wurtzite AlN with Sc on 16.7% of the cation sites, (0001) film at -1% biaxial strain, one quasi-random Al40Sc8N48 cell, single domain
functional: r2SCAN+rVV10
clamped-ion piezoelectric constant e33: -0.55 C/m2
internal-relaxation part of the piezoelectric stress coefficient e33: 2.27 C/m2
C33 at fixed internal atomic coordinates: 432 GPa

wurtzite-structure GaN with 33.3% of its cation sites occupied by Lu, (0001) layer biaxially strained by -1%, one quasi-random Ga$_{32}$Lu$_{16}$N$_{48}$ structure, one polar domain
functional: r2SCAN+rVV10
clamped-ion piezoelectric constant e33: -0.85 C/m2
internal-relaxation part of the piezoelectric stress coefficient e33: 2.30 C/m2
C33 at fixed internal atomic coordinates: 363 GPa

wurtzite AlN co-doped with Mg (12.5% of cation sites) and Ti (12.5% of cation sites), zero stress, one Al$_{36}$Mg$_6$Ti$_6$N$_{48}$ special quasirandom structure (SQS), single-domain
functional: r2SCAN+rVV10
clamped-ion piezoelectric constant e33: -0.50 C/m2
internal-relaxation part of the piezoelectric stress coefficient e33: 2.46 C/m2
C33 at fixed internal atomic coordinates: 415 GPa

Pca2_1 HfO$_2$:V with 12.5% V and 3.12% charge-compensating vacancies, both on the cation sublattice, cell and ions relaxed to zero stress, single Hf$_{27}$V$_4$O$_{64}$ SQS cell, single-domain state, 1 along the long axis, 3 along P measured from the fluorite phase
functional: r2SCAN+rVV10
clamped-ion piezoelectric constant e33: 0.53 C/m2
internal-relaxation part of the piezoelectric stress coefficient e33: -2.06 C/m2
C33 at fixed internal atomic coordinates: 444 GPa